First-principles data

the gas-phase reaction Zr(OMe)3(OEt) → ZrH(OMe)3 + MeCHO by transition-state theory on ωB97M(2)//ωB97M-V (remark: not checked against measurements; the saddle lies below the separated products) → log10[k∞(200 °C)/s⁻¹] -9.9, log10[k∞(300 °C)/s⁻¹] -5.8, log10[k∞(400 °C)/s⁻¹] -2.9
gas-phase reaction Sr(OiPr)2 → SrH(OiPr) + Me2CO by transition-state theory on r²SCAN-D4//ωB97M-V (remark: not checked against measurements; the saddle lies below the separated products) → log10[k∞(200 °C)/s⁻¹] -3.9, log10[k∞(300 °C)/s⁻¹] 0.2, log10[k∞(400 °C)/s⁻¹] 3.1
gas-phase reaction GeCl3(NEtMe) → GeHCl3 + MeN=CHMe by transition-state theory on ωB97M(2)//PBE0-D3(BJ) (remark: not checked against measurements) → log10[k∞(200 °C)/s⁻¹] -18.1, log10[k∞(300 °C)/s⁻¹] -12.6, log10[k∞(400 °C)/s⁻¹] -8.8
gas-phase reaction In(OiPr) → InH + Me2CO by transition-state theory on ωB97M(2)//ωB97M-V (remark: not checked against measurements; the saddle lies below the separated products) → log10[k∞(200 °C)/s⁻¹] -1.3, log10[k∞(300 °C)/s⁻¹] 1.2, log10[k∞(400 °C)/s⁻¹] 3.0
the gas-phase reaction Pb(NEtMe)2 → Pb(NHMe)(NEtMe) + C2H4 by transition-state theory on CCSD(T)//PBE0-D3(BJ) (remark: not checked against measurements) → log10[k∞(200 °C)/s⁻¹] -13.8, log10[k∞(300 °C)/s⁻¹] -9.0, log10[k∞(400 °C)/s⁻¹] -5.6
gas-phase reaction SiH3(NiPr2) → SiH2 + HNiPr2 by transition-state theory on r²SCAN-D4//PBE0-D3(BJ) (remark: not checked against measurements; the saddle lies below the separated products) → log10[k∞(200 °C)/s⁻¹] -15.2, log10[k∞(300 °C)/s⁻¹] -10.2, log10[k∞(400 °C)/s⁻¹] -6.7
gas-phase reaction Al(NHtBu)3 → Al(NH2)(NHtBu)2 + Me2C=CH2 by transition-state theory on CCSD(T)//PBE0-D3(BJ) (remark: not checked against measurements) → log10[k∞(200 °C)/s⁻¹] -17.6, log10[k∞(300 °C)/s⁻¹] -12.2, log10[k∞(400 °C)/s⁻¹] -8.3
gas-phase reaction Ti(OEt)4 → TiH(OEt)3 + MeCHO by transition-state theory on CCSD(T)//PBE0-D3(BJ) (remark: not checked against measurements; the saddle lies below the separated products) → log10[k∞(200 °C)/s⁻¹] -10.2, log10[k∞(300 °C)/s⁻¹] -6.0, log10[k∞(400 °C)/s⁻¹] -3.1